Computed values

crystal; space group; case; method; mask's difference in best focus between two pitches [nm]; contrast of the mask's dense lines [%]
orthorhombic SrZn4Ge2; Cmmm; gap: HSE06; Meep, on r2SCAN; 18.3; 93.6